| Formula | Symmetry | Method | Heat of formation [eV atom⁻¹] |
|---|---|---|---|
| monoclinic CoIr5 | C2/m, monoclinic | r²SCAN | 0.0 |
| tetragonal NaNp3O12Tl4 | I4/mmm, tetragonal | r2SCAN+U | -2.2 |